Within r²SCAN, V6CrAl (space group Pm-3) is found to have a shortest V–V distance of 2.31 Å, a shortest V–Cr bond length of 2.64 Å and a shortest V–Al bond length of 2.67 Å.
Within r²SCAN, Mo₂Ni₆Rh (space group C2/m, no. 12) is found to have a reflectivity at 450 nm of 69 %, a reflectivity at 550 nm of 69 %, a reflectivity at 633 nm of 68 % and a reflectivity at 650 nm of 68 %.